Computed values

In3AlGaP2As3 [Pm] was studied in LDA (remark: doubtful: it includes the strain energy of another functional's geometry), where its enthalpy of mixing ΔH_mix from the R3m end members In₃Ga₂P₂As₃ and In₃Al₂P₂As₃ equals 1.084 meV per atom.